DFT results

| formula | space group | case | functional | remark | result |
|---|---|---|---|---|---|
| a-GaZnO (Ga:Zn = 1:1) | - | Zn atom (bonded to 3 O and 1 H; to 4 O without the defect; 1.70 Å from the defect) at an O vacancy holding one H (charge -1; as H on metal; the missing O was bonded to 2 Ga and 2 Zn; nearest metals Zn at 1.9 Å, Ga at 2.1 Å, Ga at 2.1 Å, Zn at 2.2 Å and Zn at 3.2 Å) | r²SCAN | such values missed their lab check; a learned potential made the glass; metals trap two of the electrons, and in HSE06 such forms are almost never as stable as charge +1; the sign means little, as η is near 1 | ⁶⁷Zn NQCC (C_Q) 13.7 MHz; EFG asymmetry parameter η 0.90 |
| amorphous Y2O3 on an amorphous SiO2 substrate | - | Y atom (bonded to 6 O at 2.17 to 2.45 Å; 0.3 Å into the amorphous SiO2 from the interface) in a stack | HSE06 ΔSCF | atoms' shifts narrowly missed their lab check; one small model of the interface; includes this model's interface dipole | EB − ⟨EB⟩ for Y 3d (average taken inside the amorphous Y2O3) 0.72 eV |
| amorphous In-Ga-Zn-O (In:Ga:Zn = 5:1:3) | - | 10 O atoms (those within 4 Å of the defect) at interstitial H (charge -1; as H on metal; nearest metals Zn at 1.7 Å, In at 1.7 Å, Zn at 2.5 Å, In at 3.1 Å and In at 3.3 Å) | r²SCAN | not checked against measurements; a learned potential made the glass; usually not the lowest form at this charge; without the cell's charged background, about 0.2 eV higher per unit of positive charge | mean O 1s ΔBE (initial state, same atoms, defective minus defect-free) -0.27 eV |
| rutile TiO2 with 1 Be for Ti and 2 interstitial H in 8 formula units | - | lowest arrangement found, stress-free, space group P1 | DD-PBE0 on r2SCAN+rVV10 geometries | not checked against measurements; the rutile cell is partly reconstructed | calculated bandgap energy 3.78 eV |
| HCO adsorbed on Mo(110) precovered with 6.2 O per nm² | - | 1.12 nm² cell | rev-vdW-DF2 | this method missed its lab check on clean surfaces | ΔEf (vs. CH4(g), H2O(g), H2(g)) 0.66 eV; adsorption energy relative to that on the clean surface (positive = destabilized) 0.47 eV |
| otherwise H-passivated Si(110) surface | - | reaction Br* + H* → HBr(g) (recombinative desorption) at two bonded surface atoms (Si-Br and Si-H), 1.25 nm² cell | r2SCAN+rVV10 | this method missed its lab check on barriers; the saddle may be that of another motion | forward reaction barrier, Ea,fwd 2.89 eV; Ea,rev (from adsorbed products) 0.08 eV; overall reaction barrier, maximum energy rise from any state to a subsequent state, including product desorption 3.17 eV |
| CCHCHCHCCHCHC adsorbed on Rh(111) with an N precoverage of 4.0 nm⁻² | - | 1.01 nm² cell | r2SCAN+rVV10//rev-vdW-DF2 | the same calculation in rev-vdW-DF2 missed its lab check on clean surfaces; the layer rearranges into a higher form than its reference, and a lower one may exist; the slab's lower magnetic state isn't used | formation energy w.r.t. CH4(g) + H2(g) 9.23 eV; adsorption energy relative to that on the clean surface (positive = destabilized) 1.09 eV |
| amorphous HfO2 with a surface OH concentration of 6.7 × 10¹⁴ cm⁻² | - | etch step *Hf + *OH + HI(g) → *Hf-I + H2O(g) (HI turning OH into H2O), 1.19 nm² cell | RPBE//r2SCAN+rVV10 | not checked against measurements; no saddle was found; one patch of a glass that a learned potential made | overall activation energy with desorption included, taken as the largest climb from any state to a later one 0.16 eV |
| the aqueous equilibrium [MoO3(OH)]⁻ + C3H4O4 ⇌ [MoO2(C3H2O4)(OH)(H2O)]⁻ | - | ligand, in any protonation state: malonate | ωB97M-V/C-PCM//B3LYP-D4 with no outer waters | not checked against measurements, and ωB97M-V/SMD's mean absolute error on binding constants is 8.1 log units | log Keq at 25 °C 3.2 |
| surface reaction WF2* + H* → WF* + HF* on the Si-terminated (112) surface of tetragonal WSi2 | - | - | r2SCAN+rVV10//rev-vdW-DF2 | this method puts whole depositions too far uphill | ΔE_rxn (species adsorbed separately) 0.87 eV |
| Co interstitial inside the layer of free-standing monolayer 1T-SnS2 | - | - | r2SCAN+rVV10 | the same atoms are lower as another defect; a charge between them is left out, and may be lower; such values missed their lab check | ε(2+/0) − Ev 0.61 eV; Ec − ε(2+/0) 1.34 eV; ε(+2/0) − E_vac -6.50 eV |
| the gas-phase dissociative electron attachment e⁻ + BMe2(NEtMe) → BMe(NEtMe) + CH3⁻ | - | - | PBE0-D3(BJ)//ωB97X-D3(BJ) | not checked against measurements | thermodynamic threshold energy at 0 K 4.28 eV |
| the reaction C2H2* → 2 CH* on Co(0001) | - | - | rev-vdW-DF2 | not checked against measurements | ΔE_rxn (species adsorbed separately) 0.46 eV |
| wurtzite gallium(III) nitride | - | Rh interstitial, net spin 1 μB at charge +2 and 2 μB at charge +1 | HISS | such values missed their lab check | relaxation energy in charge state +2, from the equilibrium geometry of charge state +1 0.90 eV; Huang–Rhys S of the final charge state +2 after a vertical transition at the geometry of charge state +1 24; effective phonon energy at charge +2, +2/+1 configuration coordinate 33 meV; relaxation energy in charge state +1, from the equilibrium geometry of charge state +2 0.94 eV; Huang–Rhys S of the final charge state +1 after a vertical transition at the geometry of charge state +2 26; effective phonon energy at charge +1, +2/+1 configuration coordinate 32 meV |
| reactant complex of the gas-phase reaction Al(CH3CH(CH3)O)(CH3)2 + Si(NH2)(OSiH3)3 → Al(CH3)2(NH2) + Si(OSiH3)3(OCH(CH3)2) | - | singlet; second reactant: a molecular model of an amino group on oxide; surface modeled: silicon oxynitride | r2SCAN-D4//ωB97X-D3(BJ) | not checked against measurements | enthalpy relative to the separated reactants at 298 K -110.3 kJ mol⁻¹ |
| scandium trialuminide (Al3Sc) | Pm-3m | Ru diffusion via vacancies, on Al's site, paired with a vacancy of Al | RPBE on r2SCAN geometries | the same calculation in r2SCAN missed its lab check | activation energy of diffusion at a fixed vacancy concentration 1.85 eV |
| [Ru(NH3)3(OH)(H2O)2]+ in water | - | octahedral, singlet | ωB97M-V/SMD//B3LYP-D4 with no outer waters | - | Ru charge in Knizia's intrinsic atomic orbital scheme 0.78 e; average ammine ligand charge (IAO) 0.22 e; average net charge per water ligand from IAO population analysis 0.11 e; IAO partial charge of the OH ligand -0.66 e; IAO partial charge of the most positively charged hydrogen atom 0.430 e |
| IGZO (InGaZnO4) | P2/m | Li-for-Zn substitution adjacent to a F-for-O substitution, Ga and Zn ordered in rows, charge +1, spin 1/2, on the O site with 3 In and 1 Zn at a mean 2.12 Å, about Cs symmetry, nucleus: Ga with 5 O at 1.85 to 2.09 Å, 1.97 Å from the atom with the most spin, mean of 2 alike | HSE | - | CQ(⁶⁹Ga) 22.0 MHz; EFG asymmetry parameter η 0.74; integrated spin magnetization in the atom's Voronoi volume -0.011 electrons; s contribution to the site's PAW-sphere spin magnetisation -0.004 electrons; spin-up minus spin-down p occupation in the atom's PAW sphere -0.009 electrons; d-orbital spin population in the atom's PAW sphere -0.001 electrons |
| aqueous-phase reaction Si(SiH3)2(OH)-SiH3 + HF in the presence of HCl (Si–Si cleavage, Si cluster model) | - | 3 further explicit waters, etchant at 1 mol/L, its parts already together, associative path | B3LYP-D4/C-PCM | this method missed its lab check | free-energy increase ΔG at 25 °C between the two states identified by ωB97M-V as setting the barrier 128.2 kJ mol⁻¹ |
| Al3YN4 | Cm | Si-for-N substitution, an ordered alloy, on the 2a site with 4 Al neighbours at a mean 2.02 Å | G0W0@r2SCAN + r2SCAN relaxation energies | a lower state may be missing; the host's gap may be too narrow; not converged with the cell's size; not checked against measurements | ε(0/−) − Ev 2.13 eV |
| tetragonal (P42/nmc) Hf0.5Zr0.5O2 with S on 3.12% of the anion sites | - | stress-free, one quasi-random Hf16Zr16O62S2 cell | GGA-PBEsol | not checked against measurements; the tetragonal cell is distorted, and is tetragonal only on average | min(apc, bpc, cpc) 5.100 angstrom; intermediate axis length of the pseudocubic unit cell 5.121 angstrom; longest edge of the pseudocubic cell 5.231 angstrom |
| otherwise clean GaAs(001) with the β2(2×4) reconstruction | - | reaction H* + H* → H2(g) (recombinative desorption) at a threefold atom at the trench's edge and the dimer atom that it bears (Ga-H and As-H), 2.55 nm² cell | ωB97M-V//r2SCAN+rVV10 | r2SCAN+rVV10 missed its lab check on barriers; a higher saddle may lie on the way | forward reaction barrier, Ea,fwd 1.91 eV; Ea,rev (from adsorbed products) 1.59 eV |
| trisilylamine adsorbed on Ru(0001), with a full layer of H in fcc hollows | - | coverage 0.99 per nm², intact | r2SCAN+rVV10 | - | Q_Bader(adsorbate), net -0.01 e; work function change upon adsorption -0.09 eV |
| gas-phase electron-impact dissociative ionization ZnCl(OSiH3) + e⁻ → SiH3O⁺ (rearranged) + ZnCl + 2e⁻ | - | - | ωB97M-V//ωB97X-D3(BJ) | not checked against measurements | thermodynamic threshold energy at 0 K 10.48 eV |